Computed values

Zn3In2S6 (P2/m)
functional: r2SCAN meta-GGA
heat of formation: -0.88 eV/atom

AgTe$_2$Y (#156)
functional: r2SCAN meta-GGA
heat of formation: -1.08 eV/atom

As$_2$CaCu$_4$ (#166)
functional: r2SCAN+rVV10
heat of formation: -0.41 eV/atom

PbGeS3 (Cc)
functional: r2SCAN meta-GGA
heat of formation: -0.50 eV/atom

beta-CoHO$_2$
functional: DFT (PBEsol)
heat of formation: -1.14 eV/atom

AsBrGa (#194)
functional: r2SCAN+rVV10
heat of formation: -0.55 eV/atom

BLiO$_3$Zn (#15)
functional: r2SCAN meta-GGA
heat of formation: -2.26 eV/atom

Na2Ti5O11 (C2/m)
functional: r2SCAN meta-GGA
heat of formation: -3.12 eV/atom

HfSZr (#187)
functional: DFT (PBEsol)
heat of formation: -1.13 eV/atom

Ga$_4$KPt$_4$ (#97)
functional: r2SCAN meta-GGA
heat of formation: -0.57 eV/atom

jacutingaite (HgPt$_2$Se$_3$)
functional: r2SCAN meta-GGA
heat of formation: -0.43 eV/atom

TlVO3 (R-3)
functional: HSE06+D3
heat of formation: -1.84 eV/atom

Zr4C3N (Pm-3m)
functional: r2SCAN meta-GGA
heat of formation: -1.28 eV/atom

P$_3$Te$_2$Zr$_4$ (#166)
functional: r2SCAN+rVV10
heat of formation: -1.34 eV/atom

GeNiZr (#62)
functional: r2SCAN meta-GGA
heat of formation: -0.82 eV/atom

AuPd$_2$Se$_3$Te$_3$ (#157)
functional: r2SCAN+rVV10
heat of formation: -0.23 eV/atom